DFT results

Q: What does PBEsol give for the (11-20) surface of LaCu2 (P6/mmm) (4.3 Å film)?
A: The E_surf is 1.33 J/m².

Q: What does PBE give for V_Hf⁰ in L12 HfIr₃ (32-atom simulation cell)?
A: The mean density of states in a window of roughly ±0.4 eV centred on E_F is 0.874 states/eV per atom.

Q: What does PW91 give for a GePb₂(100) slab (#119) (9.3 Å thick film) (remark: doubtful: it includes the strain energy of another functional's geometry)?
A: The E_surf is 0.14 J/m².

Q: What does PBE give for TaSi (Cmmm)?
A: The V/N is 15.8 Å3/atom.